Computed values

crystal; symmetry; functional; formation energy [eV atom⁻¹]
Sr2SI2; P-3m1; optB88-vdW; -2.26